Calculated properties

At the r2SCAN meta-GGA level, TiN (space group Fm-3m) (in shear on (110) along [1-10], other stresses relaxed) (remark: not checked against measurements; approximate; only a few wavevectors were tested) shows a true stress at the first instability (by a soft phonon) of 25.6 GPa and an engineering shear strain at the first instability of 12.4 %.